* the gas-phase reaction SnCl3 → SnCl2 + Cl: r2SCAN-D4//PBE0-D3(BJ) BDE_298 199.4 kJ/mol
* gas-phase reaction Pt(PMe3)2 → Pt(PMe3) + PMe3: CCSD(T)//PBE0-D3(BJ) (remark: not checked against measurements) BDE_298 211.7 kJ/mol
* gas-phase reaction SbEt → Sb + Et: PBE0-D3(BJ) BDE_298 190.4 kJ/mol, ΔS of reaction at T = 298 K and p = 1 bar 129 J/(mol K)
* gas-phase reaction Lu(OiPr)3 → Lu(OiPr)2 + OiPr: r2SCAN-D4//PBE0-D3(BJ) (remark: not checked against measurements) BDE_298 428.2 kJ/mol